Simulation summary

- half-Heusler titanium cobalt antimonide [F-43m]: r2SCAN+rVV10 elastic constant C33 297 GPa, elastic constant C44 77.1 GPa, elastic constant C66 77.1 GPa
- antifluorite diberyllium boride [Fm-3m]: r2SCAN0 elastic constant C33 246 GPa, elastic constant C44 134 GPa, elastic constant C66 134 GPa
- Lu2O3 [Ia-3]: optB86b-vdW elastic constant C33 236 GPa, elastic constant C44 78.4 GPa, elastic constant C66 78.4 GPa
- marcasite-type FeSe2 [Pnnm]: vdW-DF2 elastic constant C33 173 GPa, elastic constant C44 56.1 GPa, elastic constant C66 75.3 GPa